r2SCAN+rVV10 predicts that the reaction MoOCl4 → MoOCl3* + Cl* on OH-terminated monoclinic HfO$_{2}$($\bar{1}$11) (2.3 terminal and 2.3 bridging OH nm⁻²) (cell footprint 1.31 nm²) (remark: this method missed its lab check on barriers; a higher saddle may lie on the way; a lower path may exist; includes a surface proton's move; other bonds change too; the adsorbed molecule has a nearly broken bond) has an activation energy from the adsorbed state of 0.55 eV.

rev-vdW-DF2//r2SCAN+rVV10 predicts that the reaction [C4H7O2]* + Ru(tmm)(CO)3 → [C4H7O2]Ru(tmm)(CO)2* + CO (Ru(tmm)(CO)3 = tricarbonyl(trimethylenemethane)ruthenium) at a full inhibitor layer of butanoic acid (bound by nPrCOOH → C4H7O2* + ½ H2; 5.6 per nm²), less one molecule per cell, on bare TiN(100) surface (cell footprint 1.78 nm²) (remark: not checked against measurements; from a constrained structure, not a true saddle; its electronic state is in doubt) has an activation energy from the adsorbed state of 4.78 eV.

HSE06-D3(BJ)//r2SCAN+rVV10 gives the reaction Ru(cymene)(chd·H)* + H2 → Ru(chd·H)(H2)* + cymene (with further changes of bonds) on amorphous SiO$_{2}$ with 4.1 OH/nm² after O-H* + Ru(cymene)(chd) → O-Ru(cymene)(chd·H)* (cell footprint 1.45 nm²) (remark: not checked against measurements; a lower path may exist; one patch of a glass that a learned potential made; the precursor's own reaction is doubtful; the saddle covers only part of the step; the slab has a lower form) an activation energy from the adsorbed state of 1.30 eV and a ΔE$_{TS}$ (vs. separated reactants) of 1.14 eV.

r2SCAN+rVV10 gives the reaction Ru(dmbd)(CO)2* + H2 → Ru(dmbd)(CO)(H2)* + CO on Si(100)-(2×1), with one H on each dimer atom, carrying the product of Ru(dmbd)(CO)3 → Ru(dmbd)(CO)2* + CO (cell footprint 1.18 nm²) (remark: not checked against measurements; other bonds change too) an activation energy from the adsorbed state of 1.87 eV, a ΔE$_{TS}$ (vs. separated reactants) of 1.80 eV, a reaction energy to the adsorbed products, relative to the separated reactants of 1.72 eV, a reaction energy including product desorption, relative to the separated reactants of 2.01 eV and a by-product desorption energy of 0.30 eV.